First-principles data

| Crystal | Symmetry | Theory | Bulk modulus [GPa] | measured |
|---|---|---|---|---|
| Ni5Be4Si2 | Immm | DFT (LDA) | 200 | - |
| Ba3SnO (barium tin oxide) | P6_3/mmc | r2SCAN+rVV10 | 33 | - |
| CaYZn17 | R3m | DFT-r2SCAN | 88 | - |
| Zr4C3N | Pm-3m | DFT-r2SCAN | 241 | - |
| NaVO3 | Pbcn | DFT-r2SCAN | 39 | - |
| Ru2B3 (ruthenium boride) | P6_3/mmc | DFT-r2SCAN | 316 | - |
| BaRuIrB2 (barium ruthenium iridium boride) | C2/c | DFT-r2SCAN | 151 | - |
| Cd2In2Te5 (cadmium indium telluride) | C2 | r2SCAN+rVV10 | 31 | - |
| Pt8GeB3 | P-3m1 | DFT-r2SCAN | 207 | - |
| Sr5In intermetallic | Pnma | DFT-r2SCAN | 14 | - |
| Sr8Bi3SbO18 | P-1 | DFT-r2SCAN | 109 | - |
| RaCu2O4 (radium copper oxide) | P4/mnc | r2SCAN+U | 60 | - |
| Ni4Al3Ge (nickel aluminum germanide) | Im-3m | DFT (LDA) | 191 | - |
| Ga3AlO6 (gallium aluminum oxide) | P-1 | DFT-r2SCAN | 188 | - |
| magnesite (MgCO3) | R-3c | r2SCAN+rVV10 | 122 | bulk modulus 117 GPa |
| Cs2ZrTi3O9 (cesium zirconium titanium oxide) | P6_3/m | DFT-r2SCAN | 51 | - |
| Co3Ni4Ga5 intermetallic | P-3m1 | DFT-r2SCAN | 175 | - |
| cubic perovskite CsHgCl3 | - | r2SCAN+rVV10 | 37 | - |
| CaHg2Cd3F12 (calcium mercury cadmium fluoride) | Pmm2 | r2SCAN+rVV10 | 111 | - |
| PbSnNb2S4 (lead tin niobium sulfide) | P-3m1 | r2SCAN+rVV10 | 80 | - |
| Ni4TiO6 (nickel titanium oxide) | Fddd | r2SCAN+U | 174 | - |
| Y2Bi12PtRuO24 | P-1 | DFT-r2SCAN | 60 | - |
| 2H-WTe2 | - | DFT-r2SCAN | 28 | - |
| CaY2MgAl2Hf2O12 | I-42d | DFT-r2SCAN | 150 | - |